compound	system	functional	remark	distance from osmium to the closest atom in its first coordination shell [angstrom]	largest Os–ligand distance in the first coordination shell [angstrom]
double perovskite Ba2CaOsO6	(111) in-plane biaxial strain of +1.5%	DFT (PBEsol)	doubtful	1.931	1.931